## Au3 Cd1 [Pm-3m, No. 221], r2SCAN-optimized geometry
LAK results
G/A (ballistic) across (001): 0.850 ×10¹⁵ S/m²
G/A (ballistic) across (110): 0.891 ×10¹⁵ S/m²
G/A (ballistic) across (111): 0.868 ×10¹⁵ S/m²